Computed values

r2SCAN+rVV10 predicts that LaInBiSb (C2/m) has a formation energy per atom of -0.8 eV/atom. r2SCAN meta-GGA gives Bi4Ni2O9 (P21/c) a formation energy per atom of -1.1 eV/atom. HSEsol predicts that HgAs2 (Pna21) has a formation energy per atom of 0.0 eV/atom. HSEsol gives galenobismutite (PbBi2S4) a formation energy per atom of -0.4 eV/atom.